We ran r²SCAN on Pt substituting for Cu (PtCu) in ZnCuNiTi in F-43m (1 out of 8) and found that its substitution energy is -1.52 eV. When As substituting for Ga (AsGa) in hexagonal GaInO3 (1 out of 6) is calculated with LDA (remark: doubtful: it includes the strain energy of another functional's geometry), the substitution energy is 3.32 eV. When Cd substituting for Ir (CdIr) in L12 Ir3Nb (1 out of 24) is calculated with HSE, the substitution energy is 2.51 eV. When Ga substituting for Pb (GaPb) (site 2 of 7) in Pb7S3Se3Te in P1 (1 out of 14) is calculated with HSE, the substitution energy is 0.89 eV. When Si substituting for Ge (SiGe) in AlSr2GeAs in P-1 (1 out of 6) is calculated with r²SCAN, the substitution energy is 0.47 eV. When Pb substituting for Ga (PbGa) in AlGaCa2 in Cmcm (1 out of 8) is calculated with GGA-PBEsol, the substitution energy is 0.09 eV. When Au substituting for Rh in MnRhSi in Pnma (1 in 8) is calculated with GGA-PBEsol, the substitution energy is 1.38 eV. When B substituting for C (BC) in Sc2C3N6 in R-3c (1 out of 12) is calculated with HSE, the substitution energy is 1.04 eV. We ran BEEF-vdW on Cd substituting for Al in V2Ir3Al in P4/mmm (1 in 4) (remark: doubtful) and found that its substitution energy is 2.92 eV. We ran r²SCAN on Ag substituting for Sn in cubic BaSnO3 in Pm-3m (1 in 7) and found that its substitution energy is 7.06 eV. We ran GGA-PBEsol on Zn substituting for Ti in TiCu2Al in Fm-3m (1 in 8) and found that its substitution energy is 1.02 eV. When Ge substituting for Si (GeSi) (6-fold site) in MoTi2C2Si in P3m1 (1 out of 8) is calculated with r²SCAN+SOC (remark: doubtful: the cells may differ in a second way, such as a distortion that only some of them made, so their differences needn't come from the stated change), the substitution energy is 0.06 eV.